{"formula": "C15b Ni₅Zr", "case": "-2.4% equibiaxial strain in (111)", "xc": "DFT (PBE)", "volume per atom [Å^3/atom]": 12}
{"formula": "AlGaScY₂N₅", "sg": "No. 8", "case": "+1.5% uniaxial deformation along [100]", "xc": "DFT (PBEsol)", "longest center-to-vertex distance in the Ga coordination polyhedron [Å]": 2.218, "average transverse strain [%]": -0.350}
{"formula": "rock salt TiN", "xc": "DFT (PBE)", "remark": "without LO-TO splitting", "maximum zone-center phonon frequency (no LO-TO splitting) [1/cm]": 507}
{"formula": "ScYN₂", "sg": "No. 2", "xc": "PET-MAD-S 1.6+D3(BJ) (machine-learned potential)", "Hill shear modulus [GPa]": 137.2, "Hill-averaged Young's modulus [GPa]": 321.8, "largest normal-mode wavenumber at the simulation cell's Brillouin-zone center [1/cm]": 636.3, "relative energy E_rel (reference: C2/m ordering) [meV/atom]": 6.089}
{"formula": "W₂Ta₂HfC₅", "sg": "No. 44", "xc": "SevenNet-l3i5 (machine-learned potential)", "remark": "without LO-TO splitting", "maximum zone-center phonon frequency (no LO-TO splitting) [1/cm]": 621}
{"formula": "ceria (CeO2)", "sg": "Fm-3m", "case": "+2% biaxial strain in the (111) plane", "xc": "SevenNet-0 (machine-learned potential)", "total energy per atom referenced to zero strain [meV/atom]": 6.206, "average in-plane stress (tensile positive) [GPa]": 3.572}
{"formula": "ordered Mg₀.₅Zn₀.₅O", "sg": "No. 156", "case": "(0001) in-plane biaxial strain of +2%, no out-of-plane cell relaxation", "xc": "PBEsol+D3", "lowest zone-centre optic mode frequency (negative when imaginary) [1/cm]": 127.2}
{"formula": "Sn₃TiSe₈", "sg": "No. 10", "xc": "revTPSS", "D(E) averaged from about 0.4 eV below to about 0.4 eV above EF [states/eV per atom]": 0.295}
{"formula": "TaW₃S₂Se₆", "sg": "No. 156", "xc": "DFT-LDA", "remark": "doubtful: it includes the strain energy of another functional's geometry", "formation enthalpy [eV atom⁻¹]": -0.7}
{"formula": "VO2", "sg": "I4/mmm", "xc": "r2SCAN meta-GGA", "density ρ [g/cm3]": 1.960, "mean nearest-neighbor separation [Å]": 1.768, "a-axis length [Å]": 9.850, "c-axis lattice parameter [Å]": 5.794, "mean distance d_avg of the 4 nearest atoms from the V site [Å]": 1.769, "observed": "VO2 (P21/c): density 4.65 g/cm³"}
{"formula": "InGaAlAs3", "sg": "P3m1", "xc": "PET-MAD-S 1.6+D3(BJ) (machine-learned potential)", "Hill shear modulus [GPa]": 33.51, "Hill-averaged Young's modulus [GPa]": 85.52, "C11 [GPa]": 113.5, "C12 [GPa]": 40.01, "C13 [GPa]": 34.61, "C33 [GPa]": 127.1}
{"formula": "MoZrSe₅", "sg": "No. 107", "xc": "PW91", "D(E) averaged from about 0.2 eV below to about 0.2 eV above EF [states/eV per atom]": 0.634}